compound & space group & functional & result \\
\hline
Rb4U3PuO12 & I4/mmm & r2SCAN+U & computed E_g^SOC 0.96 eV \\
Cs₂F₄Zn & I4/mmm & r2SCAN shifted to the HSE06 gap & static index of refraction (electronic only) 1.55; clamped-ion dielectric permittivity ε(∞) 2.40; refractive index at a wavelength of 589 nm 1.56; optical birefringence (λ → ∞) 0.002; birefringence value (Δn) at λ = 589 nm 0.002; Abbe number 81 \\